## coherent epitaxial Si0.5Ge0.5 film on Si(001), Ge atom (bonded to 4 Si at 2.40 to 2.60 Å; 3.6 Å from the defect's centre; 0.9 Å into the Si0.5Ge0.5 from the interface) at a Si vacancy (charge -2; 3.5 Å into the Si0.5Ge0.5 from the interface) in a stack
HSE06 ΔSCF results
remark: atoms' shifts narrowly missed their lab check; one small model of the interface
Ge 2p CLS vs. the same atom with the defect absent: -0.84 eV